First-principles data

When amorphous germanium-antimony-selenium (39 at.% Ge, 28 at.% Sb and 33 at.% Se) is calculated with r²SCAN with HSE06's shift (remark: a learned potential made the glass; this method failed a lab check: Tauc gap, between like materials), the calculated Tauc gap is 0.575 eV.
We ran HSE06 on trigonal ScAgRbBr6 in #149 and found that its calculated band gap is 0.2 eV.
When La2Zn4Ga3Si in P-4m2 is calculated with r2SCAN, the shear modulus is 33.7 GPa, the Young's modulus is 88.6 GPa and the universal anisotropy index is 0.42.
We ran r2SCAN on orthorhombic IrNi5Co2 in #71 and found that its quadrupole coupling size (Ir) is 204 MHz and its highest NQR line (Ir) is 118 MHz.
When TiF3 in Cmmm is calculated with GW (G0W0@r²SCAN), the calculated least direct gap is 2.31 eV, the calculated band gap with spin-orbit coupling is 2.28 eV, the quasiparticle weight at valence top is 0.56 and the quasiparticle weight at conduction bottom is 0.61.
We ran r²SCAN+rVV10 on Rb2KAu3As2 in R-3m and found that its field gradient Vzz (As) is -0.37 ×10²¹ V/m², its quadrupole coupling size (As) is 2.76 MHz and its highest NQR line (As) is 1.38 MHz.
We ran G0W0@r²SCAN on cubic Mo4GaS8 in #216 (on the r2SCAN structure) and found that its calculated least direct gap is 0.56 eV.
When the 197Au Mössbauer spectrum of orthorhombic AuAgCaSr in #38 is calculated with r2SCAN, the quadrupole splitting (Au) is -1.45 mm/s, the field gradient Vzz (Au) is -13.6 ×10²¹ V/m² and the field gradient's asymmetry (Au) is 0.19.
We ran r2SCAN on the 197Au Mössbauer spectrum of cubic AlAuSr in #198 and found that its quadrupole splitting (Au) is 3.64 mm/s, its field gradient Vzz (Au) is 34.3 ×10²¹ V/m² and its field gradient's asymmetry (Au) is 0.00.
When Mg4Ir2B3 in C2/m is calculated with r2SCAN, the field gradient Vzz (Ir) is 33.4 ×10²¹ V/m², the field gradient's asymmetry (Ir) is 0.20, the quadrupole coupling size (Ir) is 659 MHz and the highest NQR line (Ir) is 332 MHz.
When tetragonal Al2Rh2CoCrTi2 in #115 is calculated with r²SCAN+SOC, the orbital moments (spins along c, Cr) is 0.005 μB and the orbital moments (spins along a, Cr) is 0.003 μB.
We ran r²SCAN+SOC on Fe2Si in P-62m and found that its magnetic anisotropy constant is -0.32 MJ/m³ and its magnetic anisotropy energy is -0.035 meV per magnetic atom.
When Mn2Pd3Pt in Cmmm is calculated with r²SCAN+SOC, the magnetic anisotropy constant is 0.79 MJ/m³ and the magnetic anisotropy energy is 0.22 meV per magnetic atom.
We ran r2SCAN on orthorhombic Mn2N in #63 and found that its plasma frequency is 0.80 eV, its rms Fermi velocity is 1.58 ×10⁵ m/s, its resistivity times mean free path is 143 ×10⁻¹⁶ Ω m², its lowest plasma frequency is 0.76 eV, its highest plasma frequency is 0.82 eV and its resistivity times mean free path along best axis is 137 ×10⁻¹⁶ Ω m².
We ran r²SCAN+rVV10 with HSE06 band edges on Mn on Bi's site in BiTeI in P21/m (in equilibrium with the phases into which the crystal would decompose) and found that its formation energy with Fermi level at valence band top (charge +1) is 0.64 eV and its formation energy with Fermi level at valence band top (charge 0) is 0.99 eV.
When the 197Au Mössbauer spectrum of monoclinic Bi3AuRh in #14 is calculated with r²SCAN+rVV10, the quadrupole splitting (Au) is -0.95 mm/s, the field gradient Vzz (Au) is -8.81 ×10²¹ V/m² and the field gradient's asymmetry (Au) is 0.29.